According to DFT-PBEsol, tetragonal SrLa$_{2}$Te$_{2}$F$_{4}$ [I4/mmm] has a lowest optical phonon frequency at Γ (imaginary shown as negative) of 63.04 cm^-1.

According to HSE06+D3(BJ), triclinic C$_{2}$F$_{6}$O$_{3}$ [P$\bar{1}$] (at 1.5 gigapascals) has a theoretical band gap E$_{g}$ of 7.80 eV.

According to DFT-PBEsol, In2SbGaAlAs5 [Cm] (+3% uniaxial strain along [001]) has a lowest optical phonon frequency at Γ (imaginary shown as negative) of 39.45 cm^-1.

At the Stillinger-Weber (force field) level, rhombohedral Hg$_{4}$ZnSe$_{2}$Te$_{3}$ [R3m] (under biaxial strain of -3% in the (11$\bar{2}$0) plane) (remark: without LO-TO splitting) shows an ω$_{max}$(Γ) of 297 cm^-1.